Computed values

r2SCAN on HSE06 geometries gives titanium incorporated on the silicon sublattice adjacent to oxygen in an interstitial position (Ti_Si–O_i) in 4H-silicon carbide (4H polytype, charge -1, spin 1/2, on the quasi-cubic site of Si, about Cs symmetry, nucleus: C with 4 Si at 1.86 to 1.90 Å, 4.68 Å from the atom with the most spin, mean of 2 alike) (remark: this charge is never the stable one; sensitive to the k-mesh; in a test radical the isotropic part was over 25% off the all-electron value) an isotropic ¹³C hyperfine coupling constant of 23.9 MHz and a dipolar ¹³C hyperfine coupling constant T (A∥ = a_iso + 2T) of 0.87 MHz.
DD-PBE0 on HSE06 geometries predicts that a substitutional aluminum dopant adjacent to a substitutional magnesium dopant (Al_C–Mg_C) in diamond (carbon) (charge +1, spin 1, about C3v symmetry, nucleus: C with 3 C at 1.49 to 1.51 Å and 1 Mg at 1.99 Å, with the most spin, mean of 3 alike) has an isotropic ¹³C hyperfine coupling constant of 48.8 MHz, a dipolar ¹³C hyperfine coupling constant T (A∥ = a_iso + 2T) of 24.8 MHz and a ∫(ρ↑ − ρ↓) dV over the atom's Voronoi cell of 0.422 electrons.